Calculations on an O atom (bonded to 1 In and 1 Ga at 1.77 to 2.01 Å) in non-crystalline InGaZnO4 formed by cooling at 3 kelvin per picosecond (defect-free, quenched sample 7) with LAK on r2SCAN geometries (remark: such values missed their lab check; a learned potential made the glass) yield a C_Q(¹⁷O) of 4.55 MHz.

With LAK on r2SCAN geometries, we obtain for an O atom (bonded to 3 In and 1 Zn at 2.11 to 2.18 Å) in amorphous In-Zn oxide (In:Zn = 1:2) (defect-free, quenched sample 1) (remark: such values missed their lab check; a learned potential made the glass; the sign means little, as η is near 1) a C_Q(¹⁷O) of 1.94 MHz.

With LAK on r2SCAN geometries, we obtain for an O atom (bonded to 2 In and 1 Zn; to 3 In and 1 Zn without the defect; 1.55 Å from the defect) at interstitial H (charge +1; as a hydroxyl; nearest metals Zn at 2.4 Å, Zn at 2.5 Å, Zn at 2.5 Å, Zn at 2.5 Å and In at 2.6 Å) in indium zinc oxide (amorphous, 1 In per 3 Zn) (remark: such values missed their lab check; a learned potential made the glass) a C_Q(¹⁷O) of 3.05 MHz.